{"formula": "Sc5Ni4Pt", "sg": "P4/mmm", "xc": "r2SCAN", "wavelength (dip in reflectance) [nm]": 480, "reflectance (dip in reflectance) [%]": 32}
{"formula": "La₂Ir₄Ge₃P", "sg": "P4̄m2, no. 115", "xc": "r2SCAN", "wavelength (dip in reflectance) [nm]": 470, "reflectance (dip in reflectance) [%]": 41}
{"formula": "Fe₄Zn", "sg": "I4/m, no. 87", "xc": "r2SCAN", "wavelength (dip in reflectance) [nm]": 480, "reflectance (dip in reflectance) [%]": 49}
{"formula": "PdCuAl3", "sg": "P3m1", "xc": "r2SCAN", "wavelength (dip in reflectance) [nm]": 720, "reflectance (dip in reflectance) [%]": 45}
{"formula": "HfZrAu₆", "sg": "C2/m, no. 12", "xc": "r2SCAN", "wavelength (dip in reflectance) [nm]": 440, "reflectance (dip in reflectance) [%]": 38}
{"formula": "ScZnGa", "sg": "P6̄m2, no. 187", "xc": "r2SCAN", "wavelength (dip in reflectance) [nm]": 440, "reflectance (dip in reflectance) [%]": 42}
{"formula": "Sc5Ir6Zn", "sg": "Immm", "xc": "r2SCAN", "wavelength (dip in reflectance) [nm]": 400, "reflectance (dip in reflectance) [%]": 33}
{"formula": "Fe₃Sn₂S₂", "sg": "R3̄m, no. 166", "xc": "r2SCAN", "wavelength (dip in reflectance) [nm]": 430, "reflectance (dip in reflectance) [%]": 39}
{"formula": "InTaS₂", "sg": "P6₃/mmc, no. 194", "xc": "r2SCAN", "wavelength (dip in reflectance) [nm]": 460, "reflectance (dip in reflectance) [%]": 28}
{"formula": "HfZn₂Ga₅", "sg": "C2/m, no. 12", "xc": "r2SCAN", "wavelength (dip in reflectance) [nm]": 570, "reflectance (dip in reflectance) [%]": 66}
{"formula": "PaHg", "sg": "P6̄m2, no. 187", "xc": "r2SCAN", "wavelength (dip in reflectance) [nm]": 510, "reflectance (dip in reflectance) [%]": 56}
{"formula": "HfTiAs2", "sg": "R3m", "xc": "r2SCAN", "wavelength (dip in reflectance) [nm]": 570, "reflectance (dip in reflectance) [%]": 44}
{"formula": "Mg₂Ni₃As", "sg": "P6₃/mmc, no. 194", "xc": "r2SCAN", "wavelength (dip in reflectance) [nm]": 600, "reflectance (dip in reflectance) [%]": 49}
{"formula": "Ti4Al2ON", "sg": "P-3m1", "xc": "r2SCAN", "wavelength (dip in reflectance) [nm]": 580, "reflectance (dip in reflectance) [%]": 49}
{"formula": "CeCd3", "sg": "Fm-3m", "xc": "r2SCAN", "wavelength (dip in reflectance) [nm]": 460, "reflectance (dip in reflectance) [%]": 47}
{"formula": "Sc₃TaRh₁₂", "sg": "P4/mmm, no. 123", "xc": "r2SCAN", "wavelength (dip in reflectance) [nm]": 430, "reflectance (dip in reflectance) [%]": 51}